1. AlVO₄ [Cmcm]: DFT (r2SCAN) crystallographic density D_x 3.65 g/cm³, formation energy ΔE_cp relative to the most competing phases 21 meV/atom, cohesive energy (E_coh) 6.11 eV per atom